Computed values

CsNaAsH (P3m1) was studied in PET-OMat-S (machine-learned potential), where its elastic constant C44 equals 5.85 GPa, its ν_VRH equals 0.257, its longitudinal wave speed c_L in a polycrystal equals 2.611 km s⁻¹, its shear sound speed (polycrystalline) equals 1.494 km s⁻¹ and its elastic Debye temperature θ_D equals 158.4 K. Within PET-OMat-S (machine-learned potential), In5AlP6 (P-4m2) is found to have an elastic constant C44 of 44.30 GPa, a ν_VRH of 0.271, an empirical-model Hv of 5.053 GPa, a longitudinal wave speed c_L in a polycrystal of 4.982 km s⁻¹, a shear sound speed (polycrystalline) of 2.793 km s⁻¹ and an elastic Debye temperature θ_D of 314.9 K. RbZnAs (P63/mmc, hexagonal) was studied in GAM, where its elastic constant C44 equals 11.27 GPa, its ν_VRH equals 0.207, its longitudinal wave speed c_L in a polycrystal equals 3.507 km s⁻¹, its shear sound speed (polycrystalline) equals 2.131 km s⁻¹ and its elastic Debye temperature θ_D equals 223.3 K. Within PET-OMAD-S (machine-learned potential), GaAlN2 (P3m1) is found to have an elastic constant C44 of 90.11 GPa, a ν_VRH of 0.265, an empirical-model Hv of 15.95 GPa, a longitudinal wave speed c_L in a polycrystal of 8.352 km s⁻¹, a shear sound speed (polycrystalline) of 4.722 km s⁻¹ and an elastic Debye temperature θ_D of 704.6 K. Within PBEsol, Sr2Sn (Fm-3m, cubic) is found to have an elastic constant C44 of 13.70 GPa, a ν_VRH of 0.249, a longitudinal wave speed c_L in a polycrystal of 3.515 km s⁻¹, a shear sound speed (polycrystalline) of 2.033 km s⁻¹ and an elastic Debye temperature θ_D of 194.4 K. Within SOGGA, Pb2AlNbO6 (Fm-3m) is found to have an elastic constant C44 of 108.1 GPa, a ν_VRH of 0.280, a longitudinal wave speed c_L in a polycrystal of 6.004 km s⁻¹, a shear sound speed (polycrystalline) of 3.321 km s⁻¹ and an elastic Debye temperature θ_D of 482.6 K. NbCd3 (Pm-3m, cubic) was studied in PBEsol, where its elastic constant C44 equals 72.50 GPa, its ν_VRH equals 0.287, its longitudinal wave speed c_L in a polycrystal equals 4.460 km s⁻¹, its shear sound speed (polycrystalline) equals 2.437 km s⁻¹ and its elastic Debye temperature θ_D equals 303.3 K. Within PET-MAD-S 1.6+D3(BJ) (machine-learned potential), ordered Ga0.8Al0.2Sb (R3m, rhombohedral) is found to have an elastic constant C44 of 24.82 GPa, a ν_VRH of 0.269, an empirical-model Hv of 4.247 GPa, a longitudinal wave speed c_L in a polycrystal of 4.093 km s⁻¹, a shear sound speed (polycrystalline) of 2.299 km s⁻¹ and an elastic Debye temperature θ_D of 249.2 K. RbK2P (Fm-3m, cubic) was studied in PBEsol+D3(BJ)-ATM, where its elastic constant C44 equals 19.42 GPa, its ν_VRH equals 0.252, its longitudinal wave speed c_L in a polycrystal equals 3.615 km s⁻¹, its shear sound speed (polycrystalline) equals 2.080 km s⁻¹ and its elastic Debye temperature θ_D equals 224.3 K. Within PET-OMAD-S (machine-learned potential), Mg3ZnSi2O8 (R-3m) is found to have an elastic constant C44 of 92.45 GPa, a ν_VRH of 0.277, a longitudinal wave speed c_L in a polycrystal of 8.786 km s⁻¹, a shear sound speed (polycrystalline) of 4.878 km s⁻¹ and an elastic Debye temperature θ_D of 763.7 K. Within SevenNet-0 (machine-learned potential), ZnAlBTe4 (I-4, tetragonal) is found to have an elastic constant C44 of 16.92 GPa, a ν_VRH of 0.322, a longitudinal wave speed c_L in a polycrystal of 3.115 km s⁻¹, a shear sound speed (polycrystalline) of 1.596 km s⁻¹ and an elastic Debye temperature θ_D of 173.1 K. Within PBEsol, GeHgS2 (P-3m1, trigonal) is found to have an elastic constant C44 of 2.21 GPa and a ν_VRH of 0.340. Rh2CuAl2 (P3m1, trigonal) was studied in PET-OMat-S (machine-learned potential), where its elastic constant C44 equals 31.50 GPa, its ν_VRH equals 0.347, its longitudinal wave speed c_L in a polycrystal equals 5.453 km s⁻¹, its shear sound speed (polycrystalline) equals 2.639 km s⁻¹ and its elastic Debye temperature θ_D equals 356.3 K. Within PET-OMat-S (machine-learned potential), Ni6InSb (P-6m2, hexagonal) is found to have an elastic constant C44 of 43.52 GPa, a ν_VRH of 0.342, a longitudinal wave speed c_L in a polycrystal of 4.935 km s⁻¹, a shear sound speed (polycrystalline) of 2.417 km s⁻¹ and an elastic Debye temperature θ_D of 344.6 K. Within PET-OMat-S (machine-learned potential), Lu4SnC2Bi (P-6m2, hexagonal) is found to have an elastic constant C44 of 46.62 GPa, a ν_VRH of 0.230, a longitudinal wave speed c_L in a polycrystal of 3.882 km s⁻¹, a shear sound speed (polycrystalline) of 2.300 km s⁻¹ and an elastic Debye temperature θ_D of 274.4 K. Within PET-MAD-S 1.6 (machine-learned potential), ScInO3 (R-3) is found to have an elastic constant C44 of 80.34 GPa, a ν_VRH of 0.314, a longitudinal wave speed c_L in a polycrystal of 7.125 km s⁻¹, a shear sound speed (polycrystalline) of 3.713 km s⁻¹ and an elastic Debye temperature θ_D of 537.4 K. Within PBEsol, ordered Mg0.5Hg0.5GeAs2 (I-4, tetragonal) is found to have an elastic constant C44 of 34.82 GPa, a maximum zone-centre vibrational frequency of the computational cell of 291.3 cm-1, a ν_VRH of 0.307, a longitudinal wave speed c_L in a polycrystal of 4.076 km s⁻¹, a shear sound speed (polycrystalline) of 2.152 km s⁻¹ and an elastic Debye temperature θ_D of 245.5 K. HgSnAs2 (I-42d, tetragonal) was studied in PET-OMat-S (machine-learned potential), where its elastic constant C44 equals 26.50 GPa, its ν_VRH equals 0.318, its longitudinal wave speed c_L in a polycrystal equals 3.297 km s⁻¹, its shear sound speed (polycrystalline) equals 1.702 km s⁻¹ and its elastic Debye temperature θ_D equals 182.9 K. Within PBEsol, NaZnSb (P63mc) is found to have an elastic constant C44 of 34.70 GPa, a ν_VRH of 0.223, a longitudinal wave speed c_L in a polycrystal of 4.030 km s⁻¹, a shear sound speed (polycrystalline) of 2.408 km s⁻¹ and an elastic Debye temperature θ_D of 282.4 K. Within PET-OMat-S (machine-learned potential), SrIr3Ga2 (P6/mmm, hexagonal) is found to have an elastic constant C44 of 75.44 GPa, a ν_VRH of 0.302, a longitudinal wave speed c_L in a polycrystal of 4.421 km s⁻¹, a shear sound speed (polycrystalline) of 2.354 km s⁻¹ and an elastic Debye temperature θ_D of 298.3 K. Within PET-OMat-S (machine-learned potential), Ir2PtNiAl2 (P4mm) is found to have an elastic constant C44 of 116.2 GPa, a ν_VRH of 0.322, a longitudinal wave speed c_L in a polycrystal of 4.881 km s⁻¹, a shear sound speed (polycrystalline) of 2.499 km s⁻¹ and an elastic Debye temperature θ_D of 349.0 K. MoNb2CN2 (I4/mmm, tetragonal) was studied in MACE-MPA-0 (machine-learned potential), where its elastic constant C44 equals 39.72 GPa, its ν_VRH equals 0.364, its longitudinal wave speed c_L in a polycrystal equals 6.912 km s⁻¹, its shear sound speed (polycrystalline) equals 3.198 km s⁻¹ and its elastic Debye temperature θ_D equals 478.9 K. Within SevenNet-l3i5 (machine-learned potential), LiSrAs (P-6m2, hexagonal) is found to have an elastic constant C44 of 17.56 GPa, a ν_VRH of 0.257, a longitudinal wave speed c_L in a polycrystal of 4.376 km s⁻¹, a shear sound speed (polycrystalline) of 2.502 km s⁻¹ and an elastic Debye temperature θ_D of 285.1 K. Sn2TiO4 (P-3m1, trigonal) was studied in MACE-MPA-0 (machine-learned potential), where its elastic constant C44 equals 23.14 GPa, its ν_VRH equals 0.361, its longitudinal wave speed c_L in a polycrystal equals 4.373 km s⁻¹, its shear sound speed (polycrystalline) equals 2.037 km s⁻¹ and its elastic Debye temperature θ_D equals 264.2 K. Cs2AuH5 (I4mm, tetragonal) was studied in PET-OMat-S (machine-learned potential), where its elastic constant C44 equals 4.87 GPa, its ν_VRH equals 0.310, its longitudinal wave speed c_L in a polycrystal equals 1.999 km s⁻¹, its shear sound speed (polycrystalline) equals 1.050 km s⁻¹ and its elastic Debye temperature θ_D equals 121.4 K. Within SevenNet-0 (machine-learned potential), Cd5Se4Te (R3m) is found to have an elastic constant C44 of 10.33 GPa, a ν_VRH of 0.371, a longitudinal wave speed c_L in a polycrystal of 3.267 km s⁻¹, a shear sound speed (polycrystalline) of 1.479 km s⁻¹ and an elastic Debye temperature θ_D of 157.8 K. MgAuZn2 (P4/mmm, tetragonal) was studied in SevenNet-0 (machine-learned potential), where its elastic constant C44 equals 8.14 GPa, its ν_VRH equals 0.425, its longitudinal wave speed c_L in a polycrystal equals 3.131 km s⁻¹, its shear sound speed (polycrystalline) equals 1.133 km s⁻¹ and its elastic Debye temperature θ_D equals 150.7 K. Within PET-OMat-S (machine-learned potential), CaPbSe2 (R-3m, rhombohedral) is found to have an elastic constant C44 of 38.80 GPa, a ν_VRH of 0.251, a longitudinal wave speed c_L in a polycrystal of 3.818 km s⁻¹, a shear sound speed (polycrystalline) of 2.203 km s⁻¹ and an elastic Debye temperature θ_D of 238.4 K. Hf2TaAl (P4/mmm) was studied in MACE-MPA-0 (machine-learned potential), where its elastic constant C44 equals 101.8 GPa, its ν_VRH equals 0.327, its longitudinal wave speed c_L in a polycrystal equals 4.349 km s⁻¹, its shear sound speed (polycrystalline) equals 2.206 km s⁻¹ and its elastic Debye temperature θ_D equals 275.3 K. Within PBEsol, Ag2ZnSnS4 (I-42m, tetragonal) is found to have an elastic constant C44 of 26.15 GPa, a ν_VRH of 0.370, a longitudinal wave speed c_L in a polycrystal of 4.306 km s⁻¹, a shear sound speed (polycrystalline) of 1.957 km s⁻¹ and an elastic Debye temperature θ_D of 233.6 K. Within PET-OMat-S (machine-learned potential), Ru3ZnGa2 (P4/mmm, tetragonal) is found to have an elastic constant C44 of 106.1 GPa, a ν_VRH of 0.321, a longitudinal wave speed c_L in a polycrystal of 5.353 km s⁻¹, a shear sound speed (polycrystalline) of 2.747 km s⁻¹ and an elastic Debye temperature θ_D of 380.9 K. Within PET-OMAD-S (machine-learned potential), AuScS2 (R-3m) is found to have an elastic constant C44 of 6.34 GPa and a ν_VRH of 0.384.